[r2SCAN+rVV10] C18H6Mn3O12 (P2_1/c): electrons per atom (filled shells, Mn 3d) = 5.2, band centre from the valence band top (filled shells, Mn 3d) = -2.35 eV, electrons per atom (filled shells, H 1s) = 0.7, band centre from the valence band top (filled shells, H 1s) = -6.89 eV, electrons per atom (filled shells, C 2p) = 2.3, band centre from the valence band top (filled shells, C 2p) = -6.29 eV
[r2SCAN+U] NiLi4GeO6 (C2): electrons per atom (filled shells, O 2p) = 5.1, band centre from the valence band top (filled shells, O 2p) = -2.29 eV
[r2SCAN+rVV10] TlHoSe2 (R-3m): electrons per atom (filled shells, Tl 6s) = 1.9, band centre from the valence band top (filled shells, Tl 6s) = -5.03 eV, electrons per atom (filled shells, Tl 6p) = 0.9, electrons per atom (filled shells, Ho 5d) = 1.8, electrons per atom (filled shells, Se 4p) = 4.6, band centre from the valence band top (filled shells, Se 4p) = -2.76 eV
[r2SCAN meta-GGA] Ga2InRhSc3Ge2 (Amm2): electrons per atom (filled shells, Ge 4s) = 1.3, band centre from the Fermi level (filled shells, Ge 4s) = -9.45 eV, electrons per atom (filled shells, Ge 4p) = 3.2, band centre from the Fermi level (filled shells, Ge 4p) = -3.52 eV